First-principles data

Calculations on MoOCl4 adsorbed on (111)-oriented TiN terminated by a full monolayer of fluorine instead of the next plane of nitrogen (in-plane cell area 0.93 nm²) with r2SCAN+rVV10 (remark: not checked against measurements; includes a rearrangement of the surface) yield an energy change on adsorption of the intact molecule (negative if bound) of -1.31 eV.

With HSE06-D3(BJ)//r2SCAN+rVV10, we obtain for the reaction OctSH → C8H17S* + H* (by S-H scission; OctSH = 1-octanethiol) on amorphous HfO2 with 6.7 OH per nm² (2.39 nm² cell) (remark: r2SCAN+rVV10 missed its lab check on barriers; one patch of a glass that a learned potential made) a barrier height measured from the adsorbed state of 0.39 eV and an E_TS − E(separated reactants) of -1.37 eV.

Calculations on the reaction O-[C4H12NSi]* + MoO2(acac)2 → O-MoO(acac)2(O[C4H12NSi])* (MoO2(acac)2 = bis(acetylacetonato)dioxomolybdenum) at a full inhibitor layer of bis(dimethylamino)dimethylsilane (bound by SiMe2(NMe2)2 + H* → SiC4H12N* + C2H7N; 1.8 per nm²) on amorphous Al2O3 with 7.2 OH per nm² (1.11 nm² cell, gas at 10 Pa) with transition-state theory on optB88-vdW//r2SCAN+rVV10 (remark: not checked against measurements; crowded by its periodic images; one patch of a glass that a learned potential made; the slab has a lower form; with estimated vibrations) yield a base-10 logarithm of the per-site net rate in s⁻¹ at 150 °C, assuming no competing reactions of -23.3, a base-10 logarithm of the per-site net rate in s⁻¹ at 250 °C, assuming no competing reactions of -19.7 and a base-10 logarithm of the per-site net rate in s⁻¹ at 350 °C, assuming no competing reactions of -17.3.

With transition-state theory on r2SCAN+rVV10, we obtain for the reaction Hf(NMe2)4 → Hf(NMe2)3* + NMe2* (Hf(NMe2)4 = tetrakis(dimethylamido)hafnium) at a full inhibitor layer of aniline (bound by aniline + OH* → C6H6N* + H2O; 4.9 per nm²), less one molecule per cell, on OH-terminated wurtzite ZnO(0001) with a bridging hydroxyl density of 5.6 nm⁻² (lateral cell area 1.44 nm², under 10 Pa of gas) (remark: not checked against measurements; from a constrained structure, not a true saddle; the final products' energy is unknown; the polar slab has an unscreened field; with estimated vibrations) a base-10 logarithm of the per-site net rate in s⁻¹ at 150 °C, assuming no competing reactions of -45.6, a base-10 logarithm of the per-site net rate in s⁻¹ at 250 °C, assuming no competing reactions of -38.4 and a base-10 logarithm of the per-site net rate in s⁻¹ at 350 °C, assuming no competing reactions of -33.4.

Calculations on the reaction MoF6 → MoF5* + F* at a full inhibitor layer of butanethiol (bound by BuSH → C4H9S* + ½ H2; 6.1 per nm²), less one molecule per cell, on bare tungsten(110) (in-plane cell area 1.48 nm²) with optB88-vdW//r2SCAN+rVV10 (remark: not checked against measurements; an unconfirmed saddle; the inhibitors move aside, over an unknown barrier; the reference layer relaxed to a lower form) yield an E_TS − E(separated reactants) of -2.91 eV, a barrier height measured from the adsorbed state of -0.05 eV and a ΔE‡ shift of the TS level by the inhibitor (inhibited − uninhibited, best site on each) of -0.21 eV.

Calculations on the reaction [O]* + MoF6 → F* + [O]MoF5* at a full inhibitor layer of acetic acid (bound by AcOH → C2H3O* + O* + ½ H2; 3.9 per nm²) on bare molybdenum(110) (in-plane cell area 1.54 nm²) with r2SCAN+rVV10 (remark: not checked against measurements; other bonds change too) yield an adsorbed-product state energy with respect to the isolated reactants of -2.22 eV.

With transition-state theory on rev-vdW-DF2//r2SCAN+rVV10, we obtain for the reaction Ru(EtCp)2 → Ru(EtCp)* + EtCp* (Ru(EtCp)2 = bis(ethylcyclopentadienyl)ruthenium) at a full inhibitor layer of 1,3-diisopropylimidazol-2-ylidene (bound by IiPr → IiPr*; 1.3 per nm²) on bare copper(111) (lateral cell area 1.48 nm², under 10 Pa of gas) (remark: not checked against measurements; the product can fall back, so it assumes a further step that takes 1 s; with estimated vibrations) a base-10 logarithm of the per-site net rate in s⁻¹ at 150 °C, assuming no competing reactions of -36.7, a base-10 logarithm of the per-site net rate in s⁻¹ at 250 °C, assuming no competing reactions of -32.1 and a base-10 logarithm of the per-site net rate in s⁻¹ at 350 °C, assuming no competing reactions of -29.0.

Calculations on the reaction Hf(NMe2)4 → C8H23HfN4* + H* (by C-H scission; Hf(NMe2)4 = tetrakis(dimethylamido)hafnium) at a full inhibitor layer of butyltrihydroxysilane (bound by Si(nBu)(OH)3 → SiC4H11O3* + ½ H2; 5.1 per nm²), less one molecule per cell, on bare ruthenium(0001) (lateral cell area 1.57 nm², under 10 Pa of gas) with transition-state theory on r2SCAN+rVV10 (remark: not checked against measurements; from a constrained structure, not a true saddle; the reference layer relaxed to a lower form; with estimated vibrations) yield a lg(A/s⁻¹) for the forward reaction of the adsorbed reactant, T = 250 °C of 8.6 and a log10 of the surface reaction rate constant relative to the adsorbed state, k in s⁻¹, T = 250 °C of -11.3.

With ωB97M-V//r2SCAN+rVV10, we obtain for the reaction Si-H* + RuO4 → Si-(RuO4·H)* on SiO2(101) in the α-cristobalite phase functionalized with Si-H groups at 4.9 nm⁻² (in-plane cell area 1.63 nm²) (remark: not checked against measurements) an adsorbed-product state energy with respect to the isolated reactants of -4.50 eV.

Calculations on the reaction C4H10O3P* + H2O → BuPO3H2 + OH* at a full inhibitor layer of butylphosphonic acid (bound by BuPO3H2 → PC4H10O3* + ½ H2; 5.2 per nm²) on bare cubic TaN(100), distorted (1.54 nm² cell, gas at 10 Pa) with transition-state theory on optB88-vdW//r2SCAN+rVV10 (remark: r2SCAN+rVV10 missed its lab check on layers' densities and losses; the ideal slab's distortion is peculiar to this cell; the reference surface relaxed to a lower form) yield an Arrhenius activation energy for reaction from the adsorbed state (250 °C) of 0.37 eV, a log10 of the surface reaction rate constant relative to the adsorbed state, k in s⁻¹, T = 250 °C of 5.4 and a log10 of the reactive sticking coefficient at 250 °C of -21.1.

With transition-state theory on rev-vdW-DF2//r2SCAN+rVV10, we obtain for the reaction MoCl5 → MoCl4* + Cl* at a full inhibitor layer of bis(dimethylamino)dimethylsilane (bound by SiMe2(NMe2)2 + H* → SiC4H12N* + C2H7N; 2.0 per nm²) on amorphous MoO3 with 4.1 OH/nm² (model of the native oxide on Mo) (lateral cell area 1.46 nm², under 10 Pa of gas) (remark: not checked against measurements; a structure isn't fully relaxed; an unconfirmed saddle; one patch of a glass that a learned potential made; with estimated vibrations) a log10 of the surface reaction rate constant relative to the adsorbed state, k in s⁻¹, T = 400 °C of 12.0.

Calculations on the reaction [C2H4S2]H* + Hf(NMe2)4 → [C2H4S2]Hf(NMe2)3* + HNMe2 (Hf(NMe2)4 = tetrakis(dimethylamido)hafnium) at a full inhibitor layer of 1,2-ethanedithiol (bound by ethanedithiol + NH2* → C2H5S2* + NH3; 3.4 per nm²) on amorphous Si3N4 with 4.3 NH2 and 4.3 NH per nm² (1.16 nm² cell, gas at 10 Pa) with transition-state theory on optB88-vdW//r2SCAN+rVV10 (remark: not checked against measurements; its edge-sharing tetrahedra may be unusually reactive; one patch of a glass that a learned potential made; the reference layer relaxed to a lower form; the slab has a lower form; with estimated vibrations) yield an activation energy from the local Arrhenius slope for gaseous product desorption at 250 °C of 0.72 eV and a base-10 logarithm of the product desorption rate constant in s⁻¹ at 250 °C of 12.0.